DFT results

formula & space group & case & theory & V/N [A^3/atom] \\
\hline
Hf2V3Fe & R-3m & - & r2SCAN & 15.4 \\
Ti5NbNi6 & Immm & - & r2SCAN+rVV10 & 13.3 \\
Hf5Al2N3 (hafnium aluminum nitride) & R-3m & ε_[11-20] = +1%, uniaxial & PBEsol & 14.7 \\
Sc2Hf3N4 (scandium hafnium nitride) & P-3m1 & - & PBEsol & 12.5 \\
intermetallic Mg4In3Ga & P4/mmm & - & PBEsol & 21.4 \\
intermetallic Ru2PtNiAl4 & P4mm & - & PET-OMat-S (machine-learned potential) & 13.5 \\
Na5HF4 & C2/m & - & PBEsol & 12.6 \\
RuCoSi4 & R-3m & at 5 GPa & PET-OMat-S (machine-learned potential) & 13.6 \\